Calculated properties

monoclinic Rh2Sn3Sr2 (C2/m) by DFT (r2SCAN) => mean interband ε2 from 800 to 2500 nm 22